Calculations on Mg2ZrGeO6 [No. 25] with GGA-PBEsol yield a formation enthalpy of -2.39 eV per atom. Calculations on CrW3CN3 [No. 156] with GGA-PBEsol yield a formation enthalpy of -0.36 eV per atom. With SevenNet-0 (machine-learned potential), we obtain for VSi3 [No. 223] a formation enthalpy of -0.12 eV per atom. Calculations on Fe2PtPd [No. 123] with SCAN (remark: doubtful: it includes the strain energy of another functional's geometry) yield a formation enthalpy of -0.33 eV per atom. With GGA-PBE, we obtain for RbBiO2 [No. 15] a formation enthalpy of -1.34 eV per atom. Calculations on CuGaI3Br [No. 8] with optB88-vdW (remark: doubtful: it includes the strain energy of another functional's geometry) yield a formation enthalpy of -0.64 eV per atom. Calculations on Hf3Ge3N8 [No. 44] with GGA-PBEsol (remark: doubtful) yield a formation enthalpy of -0.75 eV per atom. Experimentally, NbN (phase not stated) has a formation enthalpy of -59 kcal/mol (298 K). With GGA-PBE, we obtain for zincblende NbN a formation enthalpy of -0.72 eV per atom.